hybrid DFT (HSE06) gives CaF2H6Sr3 (space group F-43m) a calculated least direct gap of 3.20 eV and a calculated band gap with spin-orbit coupling of 3.20 eV.

hybrid DFT (HSE06) gives BaHgKSb (space group P4/nmm) a calculated least direct gap of 1.46 eV and a calculated band gap with spin-orbit coupling of 1.12 eV.

hybrid DFT (HSE06) gives GaMgN3Zn2 (space group R3m) a calculated least direct gap of 1.44 eV.

hybrid DFT (HSE06) gives Cu3NiO5 (space group C2/c) a calculated least direct gap of 0.98 eV and a density of 5.86 g/cm³.

DFT (r2SCAN) gives Ba3P4Sb2 (space group P2_1/c) a calculated least direct gap of 0.83 eV.

hybrid DFT (HSE06) predicts that O8P2Zn3 (space group P2_1/c) has a calculated least direct gap of 5.53 eV.

r2SCAN+rVV10 predicts that CaO12Sn3Ta2 (space group P2/c) has a calculated least direct gap of 3.11 eV.

r2SCAN+U gives KMoO2 (space group R-3m) a calculated least direct gap of 3.62 eV.

hybrid DFT (HSE06) predicts that Fe2Mg8O11 (space group P-1) has a calculated least direct gap of 3.53 eV.

hybrid DFT (HSE06) predicts that SrAg2O2 (space group I41/amd) has a calculated least direct gap of 2.67 eV and a calculated band gap with spin-orbit coupling of 2.64 eV.

r2SCAN+D4 gives C20H2O10N20Se18 (space group P-1) a calculated least direct gap of 1.09 eV.

r2SCAN+U predicts that CrMoO3 (space group R3c) has a calculated least direct gap of 2.86 eV.

hybrid DFT (HSE06) predicts that (ClO2F)2·HF (space group P1) has a calculated least direct gap of 4.84 eV.

hybrid DFT (HSE06) gives O3ScY (space group Ibca) a calculated least direct gap of 5.65 eV.

hybrid DFT (HSE06) predicts that AgInS2 (space group R3m) has a calculated least direct gap of 1.79 eV. Experimentally, AgInS2 (chalcopyrite, I-42d) has a band gap of 1.9 eV (298 K, low-temperature form).

DFT (r2SCAN) gives Mn2Fe3F15 (space group C2/c) a calculated least direct gap of 0.62 eV.

DFT (r2SCAN) gives GaSb3Sr3 (space group P2_1/c) (no spin) a calculated least direct gap of 0.68 eV.

hybrid DFT (HSE06) predicts that BiCsPb (space group Pnma) has a calculated least direct gap of 1.14 eV and a calculated band gap with spin-orbit coupling of 0.99 eV.

hybrid DFT (HSE06) gives CsO2Tl (space group I-42d) a calculated least direct gap of 1.78 eV.

hybrid DFT (HSE06) predicts that O9Ti4Tl2 (space group C2/m) has a calculated least direct gap of 4.06 eV.

hybrid DFT (HSE06) predicts that HgMgS4Zn2 (space group I-4) has a calculated least direct gap of 2.60 eV.

hybrid DFT (HSE06) gives Li6MnO4 (space group P42/nmc) a calculated least direct gap of 4.14 eV, a density of 2.66 g/cm³ and an energy above competing phases of -2 meV/atom.

r2SCAN+U gives CoO (space group P42/mnm) a calculated least direct gap of 1.20 eV.

hybrid DFT (HSE06) predicts that bridgmanite (MgO3Si) (space group Pnma) has a calculated least direct gap of 8.04 eV. Experimentally, MgO3Si (enstatite, Pbca) has a band gap of 8.8 eV (300 K, normal-incidence specular reflectance).

r2SCAN+U predicts that FFeLiO4S (space group P1) has a calculated least direct gap of 3.24 eV.

hybrid DFT (HSE06) gives AlCd2CuSe4 (space group I-42m) a calculated least direct gap of 1.76 eV.

r2SCAN+rVV10 predicts that AlNiS4Sc (space group Cc) has a calculated least direct gap of 1.23 eV.

hybrid DFT (HSE06) gives AgInO8Se2 (space group C2/m) a calculated least direct gap of 3.00 eV.

r2SCAN+U+rVV10 predicts that AsCaInO5 (space group P-1) has a calculated least direct gap of 3.18 eV.

r2SCAN+U gives Al3NiO5 (space group Pmmm) a calculated least direct gap of 1.86 eV.

hybrid DFT (HSE06) gives Mn2SSe (space group P-6m2) a calculated least direct gap of 2.77 eV.

r2SCAN+rVV10 predicts that F8SeTi (space group Immm) has a calculated least direct gap of 2.65 eV.